crystal  space group  observed  method  result
rock-salt HfC  -  -  BLYP  volume 13 Å³/atom
NaSi3BO8  P-1  -  r²SCAN  isotropic shear modulus 51.4 GPa; isotropic Young's modulus 126 GPa; isotropic Poisson's ratio 0.228; elastic constant C11 231 GPa; elastic constant C12 13.6 GPa; elastic constant C13 51.3 GPa
brucite (Mg(OH)2)  -  bulk modulus 40 GPa (brucite, 298 K)  MS2  bulk modulus 52 GPa
Mn5Si3O12  Ia-3d  -  vdW-DF3-opt2  net moment 0.1 μB/atom